DFT results

When a Mn dopant on a Zr site (Mn_Zr) in monoclinic zirconium(IV) oxide (#14) is calculated with DFT-HSE06, the d_min(Mn–O), q = +3 is 1.80 Å, the Mn off-site displacement, q = +3 is 0.43 Å, the d_min(Mn–O), q = +1 is 1.85 Å, the Mn off-site displacement, q = +1 is 0.38 Å, the d_min(Mn–O), q = 0 is 1.84 Å and the Mn off-site displacement, q = 0 is 0.30 Å.